First-principles data

Q: What does DFT-r2SCAN give for Sr$_2$Mo$_3$O$_8$ [#12]?
A: The refractive index at 589 nm is 2.026, the refractive index at 193 nm is 2.330 and the k (193 nm) is 0.724.

Task: estimate the DFT (LDA) result for PbSnS$_2$ [#38] (-0.5% biaxial strain in the (001) plane) (remark: doubtful: the gap is so narrow that the bands may be inverted).
Answer: directional harmonic mean hole mass ⟨1/m$_h$*⟩⁻¹ 0.152 m₀

Task: estimate the DFT-PBEsol result for Ta3Nb5N8 [P3m1].
Answer: density of electronic states g(E) within roughly 0.4 eV on either side of the Fermi level 0.130 states/eV per atom

Q: What does optB88-vdW give for Ti5Mo3C2N2 [C2] (remark: doubtful: it includes the strain energy of another functional's geometry)?
A: The formation energy per atom is -0.90 eV per atom.

Q: What does WC give for Tl$_4$F$_3$Br [#47]?
A: The directional harmonic mean hole mass ⟨1/m$_h$*⟩⁻¹ is 0.388 m₀.

Q: What does PBEsol+DMFT give for Ni$_2$CoCuIn$_2$ [#156] (+1.5% biaxial strain in the (0001) plane)?
A: The maximum dynamically screened moment of a d shell in the paramagnetic state is 0.555 μB, the highest instantaneous on-site magnetic moment of the d electrons is 1.463 μB and the mass enhancement m*/m is 1.710.

Task: estimate the DFT-PBEsol result for MnCo2InN [P4/mmm] (+1.6% uniaxial strain along [001]).
Answer: strain-induced change in total energy 1.168 meV per atom and axial stress under uniaxial loading (tensile positive) 2.936 GPa

Q: What does DFT-r2SCAN give for Cs2CdPbO4 [P2/m]?
A: The volume is 18.2 Å3/atom.

Q: What does HSE06+D3 give for bromoform (CHBr3) [P63] (at 4 GPa)?
A: The volume is 19.7 Å3/atom.

Q: What does DFT-PBEsol give for NaSbO$_3$ [#63] (+1% uniaxial strain along [010])?
A: The m$_e$* is 0.49 m₀.

Q: What does DFT-HSE06 give for IrAsTe [#29] (-2.25% uniaxial strain along [010])?
A: The theoretical band-gap energy is 1.35 eV.

Task: estimate the r2SCAN+rVV10 result for Ge$_8$SiC$_7$ [#156] (at 0.5 GPa).
Answer: volume 13.5 Å3/atom

Task: estimate the DFT (LDA) result for Y$_3$As$_2$ [#166].
Answer: volume 26.2 Å3/atom

Q: What does DFT (LDA) give for UPd₂Ge₂ [I4/mmm]?
A: The net spin moment is 0.00 μB/atom.

Task: estimate the MACE-MPA-0 (machine-learned potential) result for Pt$_2$In [#194] (-2% biaxial strain in the (0001) plane).
Answer: strain-induced change in total energy 16.31 meV per atom and avg. in-plane stress (+ = tension) -7.846 GPa

Q: What does GAM give for Mg$_3$CdPbSeTe$_4$ [#8]?
A: The Debye characteristic temperature from elastic data is 136.5 K.